ZnCdN12 (P1) by PET-MAD-S 1.6 (machine-learned potential) → θD from elastic constants 222.5 K
In₂Rh (I4/mcm) by GGA-PBEsol → θD from elastic constants 261.6 K
LiTa3O8 (Cm) by SevenNet-0 (machine-learned potential) → θD from elastic constants 360.8 K
GaTi₂N (R3m) by PET-OMAD-S (machine-learned potential) → θD from elastic constants 577.0 K
La2ZnHgHf2As6 (Pm) by PET-OMat-S (machine-learned potential) → θD from elastic constants 248.1 K
PtMoTiHf (P4mm) by GGA-PBEsol → θD from elastic constants 299.9 K
InRbBr₃ (Imm2) by GGA-PBEsol → θD from elastic constants 87.20 K
LuTl2InCl6 (R3) by HSE → θD from elastic constants 97.87 K
Sc₂MgO (R3̄m) by GGA-PBEsol → θD from elastic constants 469.6 K
CuMoNbZr (F4̄3m) by GGA-PBEsol → θD from elastic constants 313.7 K
Cd₄SSe₂Te (P4̄m2) by DFT-LDA → θD from elastic constants 186.2 K
CdNi₂Ba (R3̄m) by GGA-PBEsol → θD from elastic constants 216.7 K
NbCuAg₂Te₄ (P4̄2m) by GGA-PBEsol → θD from elastic constants 165.2 K
CuInSn (P42/mmc) by PET-OMat-S (machine-learned potential) → θD from elastic constants 187.9 K
InGa2AlSb4 (I-4) by GGA-PBEsol → θD from elastic constants 243.2 K
BiLi₄Cs₂Sb (Pmm2) by HSEsol+SOC → θD from elastic constants 165.2 K
Sn₂LiNaBr₆ (R3) by HISS+SOC → θD from elastic constants 108.5 K
Hg₂PbMgS₄ (I4̄2m) by GGA-PBEsol → θD from elastic constants 118.3 K
Al₅Nb₃ (Cmmm) by GAM → θD from elastic constants 524.3 K
In3Al5P6Sb2 (R3m) by GGA-PBEsol → θD from elastic constants 323.3 K
ordered Sc₀.₅Ga₀.₅N (Cmmm) by GGA-PBEsol → θD from elastic constants 730.9 K
CuLa₂LiO₂Se₂ (P4̄m2) by GGA-PBEsol → θD from elastic constants 333.5 K
K₄H₃F (I4/mmm) by GGA-PBEsol → θD from elastic constants 318.8 K
Cu₂GeTe₃ (Imm2) by GGA-PBEsol → θD from elastic constants 218.7 K
Al₂Ga₂InP₅ (Imm2) by PET-OMAD-S (machine-learned potential) → θD from elastic constants 396.6 K
Zn₂Be₂MgSe₅ (R3m) by GGA-PBEsol → θD from elastic constants 298.9 K
MgBaPO₄F (C2/c) by HSE → θD from elastic constants 390.4 K
ZnNiPdCa₂ (Imm2) by HSE → θD from elastic constants 290.8 K
PtY₂N₂ (I4/mmm) by GGA-PBEsol → θD from elastic constants 434.6 K
Ag₄Ge₂S₂Te₃Se (P1) by r²SCAN → θD from elastic constants 169.7 K
SnK₂H₆ (P3̄m1) by DFT-LDA → θD from elastic constants 339.9 K
AlInBeTe₄ (I4̄) by r²SCAN → θD from elastic constants 216.0 K